First-principles data

compound & symmetry & case & theory & bulk modulus K [GPa] & experiment \\
\hline
CdS & P63mc & using the CdSe cell parameters & SevenNet-l3i5 (machine-learned potential) & 28 & unstrained CdS (wurtzite, P63mc): bulk modulus = 62 GPa (298 K) \\